[HISS] GaAlB2O6 (space group #148): theoretical HISS band gap = 8.26 eV, offset of the lowest direct gap above the band gap calculated with HISS = 0.02 eV
[HISS] BeSiP2 (space group #115): theoretical HISS band gap = 2.01 eV, offset of the lowest direct gap above the band gap calculated with HISS = 0.06 eV
[HISS] 3C-SiC: theoretical HISS band gap = 2.75 eV, offset of the lowest direct gap above the band gap calculated with HISS = 3.70 eV; vs lab value: band gap = 2.36 eV (3C, 298 K)
[HISS] spinel Ga2ZnO4: theoretical HISS band gap = 5.47 eV, offset of the lowest direct gap above the band gap calculated with HISS = 0.23 eV
[HISS] Al2ZnSiN4 (space group #111): theoretical HISS band gap = 4.95 eV, offset of the lowest direct gap above the band gap calculated with HISS = 0.00 eV